ZnIn₂SiO₆ [P6̄m2]
functional: r2SCAN+rVV10
remark: doubtful: it includes the strain energy of another functional's geometry
heat of formation: -1.97 eV/atom

NbRu3O8 [R-3]
functional: MACE-MPA-0 (machine-learned potential)
heat of formation: -1.43 eV/atom

TiPd₂Te₄Se₂ [P3m1]
functional: DFT-PBE
remark: doubtful: it includes the strain energy of another functional's geometry
heat of formation: -0.34 eV/atom

CsCl-type PdMg
functional: DFT-PBE
heat of formation: -0.72 eV/atom

cesium metaniobate (CsNbO₃) [Pm3̄m]
functional: SevenNet-0 (machine-learned potential)
heat of formation: -2.22 eV/atom

ordered Sn₀.₂₅Ge₀.₇₅Se₀.₇₅Te₀.₂₅ [Pm]
functional: rev-vdW-DF2
heat of formation: -0.24 eV/atom

Pb₂ZnSe₃ [I4/mmm]
functional: MACE-MPA-0 (machine-learned potential)
heat of formation: -0.46 eV/atom

CuO [P42/mmc]
functional: DFT-r2SCAN
remark: doubtful: it includes the strain energy of another functional's geometry
heat of formation: -0.66 eV/atom
experiment: CuO (C2/c): formation enthalpy -157 kJ/mol (298 K)